Relaxed structures from a DFT study of these cases:
- tris(tert-butoxy)(hydroxy)silane adsorbed on a full inhibitor layer of aniline (bound by aniline → C6H6N* + ½ H2; 2.7 per nm²) on bare W(110)
- the reaction [C6H6N]* + Si(OH)(OtBu)3 → OH* + [C6H6N]Si(OtBu)3* (Si(OH)(OtBu)3 = tris(tert-butoxy)(hydroxy)silane) at a full inhibitor layer of aniline (bound by aniline → C6H6N* + ½ H2; 2.7 per nm²) on bare W(110)
- the reaction Si(OH)(OtBu)3 → Si(OtBu)3* + OH* (Si(OH)(OtBu)3 = tris(tert-butoxy)(hydroxy)silane) at a full inhibitor layer of aniline (bound by aniline → C6H6N* + ½ H2; 2.7 per nm²) on bare W(110)
- the reaction Si(OH)(OtBu)3 → Si(OH)(OtBu)2* + OtBu* (Si(OH)(OtBu)3 = tris(tert-butoxy)(hydroxy)silane) at a full inhibitor layer of aniline (bound by aniline → C6H6N* + ½ H2; 2.7 per nm²) on bare W(110)
- tris(tert-butoxy)(hydroxy)silane adsorbed on a full inhibitor layer of aniline (bound by aniline → C6H6N* + ½ H2; 2.7 per nm²), less one molecule per cell, on bare W(110)
- the reaction [C6H6N]* + Si(OH)(OtBu)3 → OH* + [C6H6N]Si(OtBu)3* (Si(OH)(OtBu)3 = tris(tert-butoxy)(hydroxy)silane) at a full inhibitor layer of aniline (bound by aniline → C6H6N* + ½ H2; 2.7 per nm²), less one molecule per cell, on bare W(110)
- the reaction Si(OH)(OtBu)3 → Si(OH)(OtBu)2* + OtBu* (Si(OH)(OtBu)3 = tris(tert-butoxy)(hydroxy)silane) at a full inhibitor layer of aniline (bound by aniline → C6H6N* + ½ H2; 2.7 per nm²), less one molecule per cell, on bare W(110)
- the reaction Si(OH)(OtBu)3 → Si(OtBu)3* + OH* (Si(OH)(OtBu)3 = tris(tert-butoxy)(hydroxy)silane) at a full inhibitor layer of aniline (bound by aniline → C6H6N* + ½ H2; 2.7 per nm²), less one molecule per cell, on bare W(110)

They can include metastable forms and reference structures, such as a clean host or a free molecule. Learned potentials proposed many of the starting structures, and made any amorphous part.

A slab (C24H24N4W84), relaxed in r2SCAN+rVV10 with the first 42 atoms held:
136
Lattice="12.9382 0 0 -5.9863 11.47 0 0 0 25" pbc="T T F"
W 3.862 0.273 6
W 11.586 0.819 6
W 6.373 1.365 6
W 1.159 1.912 6
W 8.883 2.458 6
W 3.669 3.004 6
W -1.545 3.55 6
W 6.179 4.096 6
W 0.965 4.643 6
W 8.69 5.189 6
W 3.476 5.735 6
W -1.738 6.281 6
W 5.986 6.827 6
W 0.772 7.374 6
W 8.497 7.92 6
W 3.283 8.466 6
W -1.931 9.012 6
W 5.793 9.558 6
W 0.579 10.104 6
W -4.635 10.651 6
W 3.09 11.197 6
W 0 0 8.235
W 7.724 0.546 8.235
W 2.51 1.092 8.235
W 10.235 1.639 8.235
W 5.021 2.185 8.235
W -0.193 2.731 8.235
W 7.531 3.277 8.235
W 2.317 3.823 8.235
W 10.042 4.37 8.235
W 4.828 4.916 8.235
W -0.386 5.462 8.235
W 7.338 6.008 8.235
W 2.124 6.554 8.235
W -3.09 7.101 8.235
W 4.635 7.647 8.235
W -0.579 8.193 8.235
W 7.145 8.739 8.235
W 1.931 9.285 8.235
W -3.283 9.832 8.235
W 4.441 10.378 8.235
W -0.772 10.924 8.235
W -1.552 3.557 10.448
W 0.766 7.403 10.433
W 3.286 8.456 10.447
W 0.59 10.109 10.434
W 3.104 11.173 10.442
W 3.882 0.287 10.456
W 11.589 0.843 10.464
W 6.357 1.352 10.467
W 1.154 1.916 10.531
W 8.888 2.458 10.481
W 3.65 3.007 10.506
W 6.199 4.07 10.453
W 0.967 4.643 10.494
W 8.695 5.193 10.47
W 3.464 5.74 10.488
W -1.754 6.284 10.465
W 5.989 6.818 10.464
W 8.487 7.919 10.483
W -1.934 9.019 10.462
W 5.801 9.558 10.515
W -4.633 10.659 10.494
W 10.263 1.713 12.585
W 7.563 3.314 12.608
W 4.869 4.818 12.641
W -0.388 5.51 12.554
W 2.081 6.563 12.643
W -0.601 8.2 12.614
W -3.282 9.788 12.607
W 4.397 10.421 12.6
W 7.815 0.55 12.677
W 2.62 1.049 12.699
W -0.186 2.78 12.692
W 10.026 4.398 12.711
W 7.288 6.028 12.679
W -3.065 7.13 12.668
W 4.619 7.634 12.721
W 7.079 8.748 12.684
W 1.923 9.261 12.691
W -0.708 10.895 12.674
W 12.787 0.025 12.831
W 5.079 2.131 12.788
W 2.256 3.895 12.864
N 2.61 5.564 14.407
N -3.006 5.764 14.433
N 1.017 3.045 14.466
C 3.99 5.948 14.57
C 0.123 9.552 14.613
C -5.156 10.332 14.577
C -3.789 10.965 14.554
C 6.3 0.563 14.658
C 1.011 1.637 14.672
N 5.694 1.853 14.69
C 2.357 10.603 14.724
C 7.749 0.475 14.832
C 2.284 0.947 14.812
C 4.888 4.831 14.808
C 6.312 5.121 14.781
H 9.009 5.717 14.847
C 5.818 7.571 14.841
C 1.565 9.394 14.837
C -0.527 10.854 14.819
H -0.582 4.85 14.911
C 6.807 6.476 14.87
C 4.4 7.306 14.891
H 7.814 9.282 14.889
C -0.235 1.015 15.029
H -0.476 8.69 14.952
H -3.03 10.372 15.075
H 3.391 10.542 15.081
C 6.635 11.08 15.069
H 6.956 4.331 15.164
H 11.868 1.636 15.337
H 0.694 3.572 15.274
H 2.049 5.632 15.252
H 8.24 1.234 15.431
H 4.504 3.993 15.378
C -2.117 6.22 15.436
H 3.728 7.982 15.404
H 6.112 8.48 15.352
H -1.406 10.941 15.448
H 2.998 1.332 15.538
H 7.654 6.641 15.534
H 1.893 8.589 15.485
H 5.784 10.578 15.512
H 5.325 2.15 15.59
C -0.838 5.682 15.576
H -3.506 7.667 16.211
C -2.524 7.219 16.332
C -0.002 6.104 16.607
H 0.963 5.632 16.763
C -1.676 7.659 17.336
C -0.408 7.102 17.484
H -2.008 8.439 18.013
H 0.248 7.431 18.279

A slab (C36H52N4O4SiW84), relaxed in r2SCAN+rVV10 with the first 42 atoms held:
181
Lattice="12.9382 0 0 -5.9863 11.47 0 0 0 30" pbc="T T F"
W 3.862 0.273 6
W 11.586 0.819 6
W 6.373 1.365 6
W 1.159 1.912 6
W 8.883 2.458 6
W 3.669 3.004 6
W -1.545 3.55 6
W 6.179 4.096 6
W 0.965 4.643 6
W 8.69 5.189 6
W 3.476 5.735 6
W -1.738 6.281 6
W 5.986 6.827 6
W 0.772 7.374 6
W 8.497 7.92 6
W 3.283 8.466 6
W -1.931 9.012 6
W 5.793 9.558 6
W 0.579 10.104 6
W -4.635 10.651 6
W 3.09 11.197 6
W 0 0 8.235
W 7.724 0.546 8.235
W 2.51 1.092 8.235
W 10.235 1.639 8.235
W 5.021 2.185 8.235
W -0.193 2.731 8.235
W 7.531 3.277 8.235
W 2.317 3.823 8.235
W 10.042 4.37 8.235
W 4.828 4.916 8.235
W -0.386 5.462 8.235
W 7.338 6.008 8.235
W 2.124 6.554 8.235
W -3.09 7.101 8.235
W 4.635 7.647 8.235
W -0.579 8.193 8.235
W 7.145 8.739 8.235
W 1.931 9.285 8.235
W -3.283 9.832 8.235
W 4.441 10.378 8.235
W -0.772 10.924 8.235
W 3.869 0.267 10.44
W 6.196 4.09 10.418
W 0.761 7.397 10.428
W 3.28 8.454 10.44
W 0.575 10.118 10.438
W 11.59 0.838 10.461
W 6.368 1.362 10.469
W 1.164 1.911 10.535
W 8.886 2.465 10.482
W 3.671 3.005 10.517
W -1.546 3.556 10.454
W 0.978 4.635 10.498
W 8.711 5.186 10.473
W 3.465 5.74 10.501
W -1.752 6.27 10.47
W 5.992 6.828 10.462
W 8.496 7.93 10.466
W -1.938 9.021 10.465
W 5.8 9.562 10.521
W -4.639 10.653 10.506
W 3.087 11.178 10.452
W 10.29 1.649 12.534
W 5.077 2.18 12.614
W 7.555 3.241 12.63
W -0.391 5.495 12.551
W 7.284 6.059 12.586
W -0.615 8.176 12.597
W 1.912 9.26 12.641
W -3.286 9.785 12.62
W 4.383 10.426 12.625
W 7.774 0.566 12.743
W 2.629 1.037 12.715
W -0.153 2.76 12.694
W 4.923 4.852 12.693
W 2.068 6.548 12.672
W -3.066 7.129 12.683
W 4.579 7.665 12.685
W -0.724 10.934 12.695
W 10.023 4.398 12.773
W 7.075 8.712 12.766
W 2.314 3.892 12.886
W 6.793 11.46 12.857
O 8.724 3.554 14.38
N 2.645 5.584 14.448
N -2.958 5.894 14.446
C 0.197 9.459 14.431
N 1.044 3.107 14.471
C 4.009 6.045 14.592
C -5.164 10.372 14.642
C 2.437 10.445 14.609
C -3.799 11.005 14.578
C 1.017 1.707 14.694
H 8.942 2.672 14.707
C 6.405 5.447 14.657
H -0.41 8.568 14.722
C 1.622 9.233 14.744
C 2.276 0.992 14.826
C 5.008 5.022 14.83
C 6.799 6.869 14.75
C 5.707 7.847 14.82
H 9.094 5.645 14.884
C 4.327 7.432 14.866
H 3.486 10.356 14.944
C -0.437 10.722 14.898
C 7.819 0.291 14.97
C -0.233 1.085 15.03
H 7.803 9.338 14.998
H 7.108 4.742 15.089
H -3.036 10.434 15.112
C 6.636 11.151 15.107
H 0.667 3.677 15.223
C 6.42 0.317 15.266
H 11.858 1.7 15.316
H 2.093 5.598 15.305
H 7.669 7.074 15.375
H 3.603 8.067 15.355
H 5.9 8.769 15.352
H -1.383 4.054 15.508
H 4.782 4.203 15.502
C -2.022 6.083 15.51
H 1.859 8.445 15.453
H -1.336 10.633 15.501
H 8.428 0.966 15.559
H 2.96 1.371 15.578
H 5.777 10.68 15.564
H 4.894 1.445 15.849
H -2.549 8.133 15.798
N 5.897 1.381 15.991
C -1.246 5.022 15.979
C -1.923 7.319 16.154
H 8.482 5.113 16.843
C -0.341 5.213 17.02
H 3.813 11.253 16.97
H 3.583 2.69 17.131
H 6.153 6.119 17.132
C -1.013 7.513 17.185
H 1.495 10.278 17.174
H 3.673 0.054 17.279
O 6.474 3.565 17.443
H 0.252 4.377 17.382
Si 6.442 1.952 17.545
C -0.205 6.464 17.614
H -0.925 8.491 17.647
O 7.919 1.388 17.891
C 8.47 4.808 17.889
H 9.062 3.895 17.981
C 3.831 11.454 18.042
H 10.423 0.875 18.219
C 3.397 2.684 18.208
C 6.182 5.808 18.174
C 1.536 10.464 18.247
C 3.439 0.165 18.338
C 7.036 4.558 18.337
H 2.352 0.139 18.446
H 2.314 2.686 18.354
H 0.51 6.616 18.414
H 5.158 5.615 18.504
H 8.938 5.594 18.486
H 4.299 10.605 18.545
C 8.402 0.199 18.562
H 3.81 3.605 18.62
H 0.523 10.622 18.622
O 5.437 1.441 18.726
H 1.947 9.574 18.73
H 6.59 6.623 18.775
C 4.009 1.466 18.895
H -2.123 10.784 18.873
C 6.998 4.083 19.784
H 7.591 3.179 19.918
C 8.416 0.478 20.059
H 5.973 3.875 20.097
H 9.054 1.336 20.279
H 7.406 0.688 20.413
C 3.767 1.54 20.397
H 7.406 4.86 20.434
H 2.699 1.508 20.617
H 2.818 11.083 20.601
H 4.179 2.464 20.805
H 4.251 0.698 20.894

A slab (C36H52N4O4SiW84), relaxed in r2SCAN+rVV10 with the first 42 atoms held:
181
Lattice="12.9382 0 0 -5.9863 11.47 0 0 0 30" pbc="T T F"
W 3.862 0.273 6
W 11.586 0.819 6
W 6.373 1.365 6
W 1.159 1.912 6
W 8.883 2.458 6
W 3.669 3.004 6
W -1.545 3.55 6
W 6.179 4.096 6
W 0.965 4.643 6
W 8.69 5.189 6
W 3.476 5.735 6
W -1.738 6.281 6
W 5.986 6.827 6
W 0.772 7.374 6
W 8.497 7.92 6
W 3.283 8.466 6
W -1.931 9.012 6
W 5.793 9.558 6
W 0.579 10.104 6
W -4.635 10.651 6
W 3.09 11.197 6
W 0 0 8.235
W 7.724 0.546 8.235
W 2.51 1.092 8.235
W 10.235 1.639 8.235
W 5.021 2.185 8.235
W -0.193 2.731 8.235
W 7.531 3.277 8.235
W 2.317 3.823 8.235
W 10.042 4.37 8.235
W 4.828 4.916 8.235
W -0.386 5.462 8.235
W 7.338 6.008 8.235
W 2.124 6.554 8.235
W -3.09 7.101 8.235
W 4.635 7.647 8.235
W -0.579 8.193 8.235
W 7.145 8.739 8.235
W 1.931 9.285 8.235
W -3.283 9.832 8.235
W 4.441 10.378 8.235
W -0.772 10.924 8.235
W 3.874 0.269 10.449
W 6.193 4.087 10.42
W 0.757 7.398 10.431
W 3.278 8.452 10.443
W 0.579 10.116 10.44
W 3.089 11.175 10.444
W 11.592 0.838 10.458
W 6.363 1.362 10.472
W 1.162 1.913 10.531
W 8.888 2.464 10.474
W 3.673 3.003 10.527
W -1.545 3.558 10.456
W 0.977 4.637 10.498
W 8.711 5.189 10.471
W 3.464 5.74 10.498
W -1.752 6.27 10.475
W 5.991 6.829 10.462
W 8.496 7.93 10.469
W -1.933 9.022 10.471
W 5.799 9.561 10.519
W -4.639 10.651 10.505
W 10.294 1.655 12.524
W 7.563 3.243 12.606
W -0.396 5.497 12.555
W 7.278 6.06 12.586
W -0.619 8.187 12.616
W 1.91 9.258 12.649
W -3.284 9.783 12.618
W 4.383 10.424 12.617
W 7.78 0.558 12.727
W 2.612 1.04 12.687
W 5.084 2.18 12.665
W -0.147 2.758 12.698
W 4.918 4.855 12.69
W 2.061 6.552 12.672
W -3.063 7.13 12.683
W 4.574 7.666 12.685
W -0.707 10.932 12.706
W 10.012 4.4 12.779
W 7.071 8.709 12.77
W 6.793 11.455 12.844
W 2.312 3.897 12.874
O 8.709 3.53 14.39
N 2.636 5.592 14.443
N -2.999 5.882 14.441
N 1.077 3.111 14.473
C 0.127 9.491 14.538
C 6.389 5.465 14.646
C 3.999 6.056 14.583
C -5.168 10.38 14.636
C 2.4 10.467 14.621
C -3.803 11.007 14.558
C 1.056 1.717 14.717
H 8.943 2.634 14.666
C 2.3 0.987 14.809
C 4.993 5.027 14.82
C 6.782 6.886 14.757
C 5.69 7.862 14.829
H -0.485 8.614 14.839
C 1.567 9.273 14.772
C 7.812 0.339 14.902
H 9.036 5.681 14.866
C 4.311 7.441 14.867
C -0.484 10.778 14.907
C 6.375 0.433 15.011
C -0.209 1.107 15.01
H 7.796 9.35 15.004
H 3.442 10.378 14.968
H 7.11 4.767 15.058
H -3.035 10.413 15.063
C 6.633 11.17 15.084
H 6.439 2.426 15.229
H 0.712 3.689 15.225
H 11.892 1.735 15.295
H 2.092 5.587 15.304
H 3.58 8.074 15.348
H 3.091 1.364 15.447
H -1.265 4.125 15.374
H 7.645 7.084 15.393
H 5.881 8.785 15.359
N 5.856 1.647 15.548
H 4.75 4.218 15.499
C -2.095 6.073 15.531
H 1.839 8.477 15.458
H -1.402 10.818 15.481
H 8.363 0.985 15.581
H 5.772 10.714 15.553
C -1.225 5.058 15.929
H -2.821 8.038 15.967
C -2.135 7.254 16.275
H 7.845 4.343 16.875
C -0.368 5.242 17.011
H 5.815 5.887 17.112
H 2.094 2.458 17.175
H 2.858 10.95 17.18
H -4.186 11.444 17.18
Si 5.617 1.728 17.282
H 0.294 4.439 17.323
H 0.54 10.046 17.255
C -1.288 7.433 17.359
O 4.23 0.934 17.565
O 5.508 3.303 17.651
C -0.387 6.436 17.724
H -1.325 8.361 17.916
C 7.773 4.173 17.95
O 6.892 1.114 18.078
C 2.42 2.41 18.216
H 8.214 3.201 18.176
C 5.726 5.609 18.162
C 2.834 11.19 18.243
C -3.796 11.384 18.196
C 0.544 10.192 18.337
H -3.259 10.439 18.308
H 9.404 0.627 18.415
H 3.09 3.249 18.409
C 6.322 4.23 18.413
H 4.668 5.615 18.433
C 3.125 1.082 18.48
H 8.358 4.947 18.453
H 0.278 6.58 18.567
H -0.485 10.335 18.669
C 1.398 11.391 18.713
H 6.245 6.356 18.766
H 0.942 9.287 18.801
H 3.298 10.368 18.792
H 1.541 2.499 18.859
H -4.635 11.391 18.894
C 3.632 1.017 19.914
C 6.215 3.88 19.892
H 4.096 0.049 20.111
H 4.364 1.803 20.102
H 6.577 2.869 20.074
C 7.364 0.159 20.219
H 5.178 3.955 20.225
H 7.996 1.012 20.475
H 6.814 4.573 20.486
H 6.35 0.36 20.565
H 2.804 1.146 20.614
H 1.757 10.752 20.746

A slab (C30H46N3O4SiW84), relaxed in r2SCAN+rVV10 with the first 42 atoms held:
168
Lattice="12.9382 0 0 -5.9863 11.47 0 0 0 27.5" pbc="T T F"
W 3.862 0.273 6
W 11.586 0.819 6
W 6.373 1.365 6
W 1.159 1.912 6
W 8.883 2.458 6
W 3.669 3.004 6
W -1.545 3.55 6
W 6.179 4.096 6
W 0.965 4.643 6
W 8.69 5.189 6
W 3.476 5.735 6
W -1.738 6.281 6
W 5.986 6.827 6
W 0.772 7.374 6
W 8.497 7.92 6
W 3.283 8.466 6
W -1.931 9.012 6
W 5.793 9.558 6
W 0.579 10.104 6
W -4.635 10.651 6
W 3.09 11.197 6
W 0 0 8.235
W 7.724 0.546 8.235
W 2.51 1.092 8.235
W 10.235 1.639 8.235
W 5.021 2.185 8.235
W -0.193 2.731 8.235
W 7.531 3.277 8.235
W 2.317 3.823 8.235
W 10.042 4.37 8.235
W 4.828 4.916 8.235
W -0.386 5.462 8.235
W 7.338 6.008 8.235
W 2.124 6.554 8.235
W -3.09 7.101 8.235
W 4.635 7.647 8.235
W -0.579 8.193 8.235
W 7.145 8.739 8.235
W 1.931 9.285 8.235
W -3.283 9.832 8.235
W 4.441 10.378 8.235
W -0.772 10.924 8.235
W 3.871 0.276 10.439
W 0.756 7.397 10.448
W 3.29 8.447 10.447
W 0.591 10.104 10.43
W 3.115 11.166 10.422
W 11.591 0.838 10.462
W 6.356 1.364 10.463
W 1.151 1.923 10.531
W 8.883 2.451 10.475
W 3.639 3.014 10.48
W -1.55 3.561 10.457
W 6.204 4.082 10.473
W 0.959 4.651 10.505
W 8.687 5.174 10.465
W 3.463 5.744 10.485
W -1.747 6.292 10.472
W 6 6.814 10.471
W 8.493 7.913 10.484
W -1.926 9.03 10.476
W 5.808 9.551 10.516
W -4.63 10.659 10.5
W 7.848 0.525 12.596
W 10.257 1.695 12.6
W 10.002 4.363 12.603
W 4.852 4.863 12.638
W -0.439 5.528 12.623
W -3.105 7.13 12.627
W -0.618 8.245 12.637
W -3.281 9.819 12.628
W 4.416 10.414 12.582
W 2.637 1.06 12.699
W 5.031 2.157 12.654
W -0.194 2.779 12.696
W 7.516 3.26 12.716
W 7.362 5.997 12.732
W 2.068 6.562 12.658
W 4.633 7.621 12.725
W 7.103 8.733 12.701
W 1.933 9.241 12.671
W -0.687 10.936 12.696
W 12.803 0.018 12.827
W 2.281 3.915 12.855
N 6.252 2.114 14.379
N 1.036 3.105 14.439
N 2.635 5.58 14.428
C 6.59 0.711 14.55
C 4.016 5.98 14.597
C -5.078 10.369 14.629
C -3.723 11.025 14.581
C 1.06 1.704 14.673
C 0.091 9.759 14.682
C 2.454 10.525 14.711
C 8.004 0.45 14.764
C 2.333 1.016 14.815
C 4.948 4.886 14.82
C 1.521 9.434 14.838
C -0.401 11.141 14.826
C 6.367 5.214 14.867
H -1.724 5.729 14.891
C 6.824 6.569 14.922
C 4.406 7.349 14.895
C 5.824 7.647 14.851
C -0.181 1.067 15.004
H 7.896 9.337 14.988
H -0.588 8.99 15.068
H 3.477 10.349 15.065
H -2.938 10.466 15.099
C 6.704 11.131 15.076
H 6.027 2.6 15.248
H 0.69 3.665 15.214
H 8.595 1.187 15.295
H 11.935 1.695 15.315
H 7.036 4.466 15.28
O -0.865 5.573 15.34
H 2.074 5.567 15.282
H 6.092 8.574 15.345
H 4.572 4.017 15.353
H 3.718 8.017 15.397
H 1.784 8.574 15.444
H 3.052 1.415 15.524
H 7.742 6.766 15.463
H 5.853 10.638 15.529
H -1.244 11.368 15.473
H 9.401 3.588 15.758
H -2.341 7.834 15.913
H 10.365 1.379 16.459
H 2.623 3.256 16.795
C 9.221 3.795 16.82
H 0.127 7.851 16.812
Si -0.783 5.135 16.916
C -2.673 8.065 16.93
H 9.177 4.877 16.966
H -2.802 9.147 17.01
H 8.247 3.377 17.09
O 0.837 5.146 17.088
H -3.644 7.592 17.092
O -1.325 3.634 17.234
H 3.42 5.573 17.214
C 10.324 1.657 17.513
H 1.24 2.587 17.68
C 10.312 3.17 17.68
C 2.114 3.237 17.761
C -0.296 8.175 17.765
H -0.346 9.266 17.757
H 9.417 1.223 17.938
O -1.603 6.133 17.897
H 11.192 1.228 18.018
C -1.678 7.573 17.975
C 1.695 4.65 18.144
C 2.899 5.582 18.174
H 2.583 6.605 18.386
H 2.795 2.821 18.506
H 0.381 7.861 18.562
H 3.604 5.267 18.946
C 10.128 3.52 19.153
H 10.192 4.596 19.305
C -2.191 7.878 19.376
H 9.152 3.171 19.495
H 0.1 4.009 19.461
C 0.969 4.668 19.482
H -3.173 7.426 19.525
H -2.278 8.956 19.523
H 0.635 5.677 19.728
H 10.894 3.029 19.757
H -1.506 7.477 20.125
H 1.64 4.325 20.272

A slab (C30H46N3O4SiW84), relaxed in r2SCAN+rVV10 with the first 42 atoms held:
168
Lattice="12.9382 0 0 -5.9863 11.47 0 0 0 27.5" pbc="T T F"
W 3.862 0.273 6
W 11.586 0.819 6
W 6.373 1.365 6
W 1.159 1.912 6
W 8.883 2.458 6
W 3.669 3.004 6
W -1.545 3.55 6
W 6.179 4.096 6
W 0.965 4.643 6
W 8.69 5.189 6
W 3.476 5.735 6
W -1.738 6.281 6
W 5.986 6.827 6
W 0.772 7.374 6
W 8.497 7.92 6
W 3.283 8.466 6
W -1.931 9.012 6
W 5.793 9.558 6
W 0.579 10.104 6
W -4.635 10.651 6
W 3.09 11.197 6
W 0 0 8.235
W 7.724 0.546 8.235
W 2.51 1.092 8.235
W 10.235 1.639 8.235
W 5.021 2.185 8.235
W -0.193 2.731 8.235
W 7.531 3.277 8.235
W 2.317 3.823 8.235
W 10.042 4.37 8.235
W 4.828 4.916 8.235
W -0.386 5.462 8.235
W 7.338 6.008 8.235
W 2.124 6.554 8.235
W -3.09 7.101 8.235
W 4.635 7.647 8.235
W -0.579 8.193 8.235
W 7.145 8.739 8.235
W 1.931 9.285 8.235
W -3.283 9.832 8.235
W 4.441 10.378 8.235
W -0.772 10.924 8.235
W 3.871 0.277 10.444
W -1.556 3.556 10.449
W 0.757 7.402 10.441
W 0.59 10.104 10.432
W 3.116 11.166 10.421
W 11.591 0.839 10.464
W 6.354 1.364 10.465
W 1.152 1.921 10.533
W 8.882 2.454 10.477
W 3.64 3.013 10.484
W 6.205 4.081 10.473
W 0.965 4.645 10.493
W 8.689 5.174 10.466
W 3.462 5.742 10.489
W -1.748 6.295 10.464
W 6 6.814 10.469
W 8.492 7.916 10.485
W 3.288 8.445 10.45
W -1.924 9.032 10.48
W 5.809 9.551 10.517
W -4.629 10.66 10.503
W 7.848 0.522 12.593
W 10.255 1.692 12.601
W 10.017 4.364 12.616
W 4.853 4.86 12.637
W -0.439 5.525 12.567
W -3.091 7.129 12.624
W -3.277 9.822 12.637
W 4.414 10.411 12.583
W 2.635 1.065 12.708
W 5.033 2.155 12.658
W -0.199 2.792 12.702
W 7.522 3.261 12.72
W 7.364 5.995 12.723
W 2.053 6.557 12.672
W 4.631 7.617 12.72
W -0.614 8.234 12.652
W 7.104 8.733 12.702
W 1.93 9.239 12.665
W -0.685 10.931 12.702
W 12.799 0.023 12.83
W 2.27 3.914 12.871
N 6.281 2.117 14.375
N 2.645 5.576 14.435
N 0.994 3.106 14.462
C 6.615 0.714 14.557
C 4.025 5.981 14.59
C -5.082 10.366 14.62
C -3.731 11.033 14.593
C 1.019 1.701 14.688
C 0.082 9.77 14.72
C 2.458 10.502 14.711
C 8.029 0.436 14.761
C 2.301 1.026 14.824
C 4.964 4.894 14.819
C 5.818 7.66 14.85
C 1.509 9.429 14.844
C -0.384 11.157 14.838
C 6.381 5.233 14.869
C 6.825 6.59 14.918
C 4.404 7.352 14.89
C -0.214 1.048 15.021
H 7.899 9.332 14.975
H -1.017 6.561 15.067
H -0.591 9.012 15.13
H 3.481 10.312 15.058
H -2.95 10.485 15.128
C 6.69 11.111 15.075
H 6.054 2.606 15.243
H 0.609 3.653 15.23
H 8.641 1.16 15.287
H 11.879 1.648 15.33
H 7.057 4.491 15.284
H 2.094 5.606 15.297
H 6.081 8.587 15.344
H 4.594 4.027 15.359
H 3.71 8.011 15.397
H 1.761 8.548 15.426
H 3.01 1.434 15.539
H 7.744 6.8 15.453
H 5.847 10.604 15.525
H -1.237 11.402 15.465
H 10.131 2.949 15.85
H 9.506 5.331 15.924
O -0.87 6.902 15.972
H 2.565 3.575 16.6
C 10.031 2.866 16.938
C 9.391 5.271 17.011
H -2.069 8.735 17.062
H 9.011 2.55 17.167
H 8.353 5.015 17.237
O 1.096 5.679 17.194
H 3.715 5.739 17.173
H 10.721 2.106 17.311
O -1.236 4.517 17.272
Si -0.513 5.977 17.252
H 0.479 8.741 17.327
H 9.598 6.253 17.441
H 1.164 3.028 17.541
C 2.125 3.544 17.598
C 10.321 4.211 17.586
C 1.937 4.958 18.134
C -2.145 8.881 18.14
C 3.263 5.706 18.166
H 2.788 2.973 18.252
C 0.352 8.833 18.407
H -2.16 9.953 18.351
H 3.112 6.73 18.51
H -3.087 8.451 18.487
O -0.98 6.803 18.573
H 0.382 9.895 18.659
H 3.963 5.211 18.843
C -0.968 8.22 18.854
H 1.19 8.338 18.902
C 10.187 4.118 19.101
H 9.165 3.848 19.376
H 10.862 3.353 19.491
H 0.349 4.417 19.51
C 1.317 4.922 19.525
H -2.503 5.074 19.563
H 1.173 5.929 19.916
H 1.978 4.376 20.201
C -1.13 8.334 20.363
H -2.053 7.847 20.68
H -1.166 9.382 20.667
H -0.293 7.852 20.872
